Simulation summary

formula	space group	case	functional	a [Å]	lattice parameter c [Å]	mean distance between the dopant and its 4 nearest neighbours [Å]	atomic volume change ΔΩ/Ω0 [%]
AgCuHgSiSe₄	I4̄, #82	bismuth on the mercury site, 1/4 substitution	r²SCAN	6.018	10.83	2.871	1.796